DFT results

DFT (r2SCAN) predicts that CrPd₉Ga₂ in P4/mmm, #123 has a states at the Fermi level of 0.79 per eV per atom. r2SCAN+rVV10 gives Ba₄RhAu in C2/c, #15 a states at the Fermi level of 0.55 per eV per atom. DFT (r2SCAN) predicts that InNb₄S₈ in P6₃/mmc, #194 has a states at the Fermi level of 0.30 per eV per atom. r2SCAN+rVV10 gives Sr3TlBi2 in Immm a states at the Fermi level of 0.13 per eV per atom. DFT (r2SCAN) gives PrCoGa in Pnma, #62 a states at the Fermi level of 0.55 per eV per atom. DFT (r2SCAN) gives Ca₃Ag₂Al in P4/mmm, #123 a states at the Fermi level of 0.61 per eV per atom. r2SCAN+U predicts that Sr₂NiNbO₆ in C2/m, #12 has a states at the Fermi level of 0.14 per eV per atom. DFT (r2SCAN) predicts that CaPtPb in Pnma has a states at the Fermi level of 0.48 per eV per atom.